DFT results

FFeO3Sr2 (P4/nmm, No. 129), neutral Fe vacancy, Fe-rich by r²SCAN+U → change in total magnetization 2 μ_B
GaMg2N4Sb (Pmn2_1, No. 31), H in an interstitial position by r²SCAN with HSE06 band edges → (0/+) charge transition level above the VBM 2.61 eV, (0/+) charge transition level below the CBM 0.03 eV
(11-20)-oriented NaTb(SO4)2·H2O surface (P3_121, No. 152), 2 O termination above 2 O and 2 O, from the bulk band edges by HSE06 (remark: 4f levels left out) → VBM depth below vacuum 8.9 eV
Cu2InBSe4 (I-4), Se on B's site by r²SCAN with HSE06 band edges → unpaired-electron count n_unp at a net charge of +1 0.00, unpaired-electron count n_unp at a net charge of 0 1, unpaired-electron count n_unp at a net charge of -1 0.00, unpaired-electron count n_unp at a net charge of -2 1, unpaired-electron count n_unp at a net charge of -3 0.00